DFT results

Task: estimate the r2SCAN with HSE06 band edges result for Y_Si in sinoite (Si₂ON₂) (dopant-favourable growth limit, (Δμ_Y, Δμ_Si) = (-4.18, -1.6) eV with respect to the elements) (remark: not converged with the cell's size; an unsure finite-size correction; not checked against measurements).
Answer: formation energy (charge +3, Fermi level at VBM) 4.26 eV

Task: estimate the r2SCAN with HSE06 band edges + a polaron self-interaction correction result for Cuᵢ in zircon (ZrSiO₄) (growth conditions chosen to minimise the dopant's formation energy, Cu chemical potential 0 eV referenced to the element) (remark: a lower state may be missing; not checked against measurements).
Answer: formation energy (charge 0, Fermi level at VBM) 4.95 eV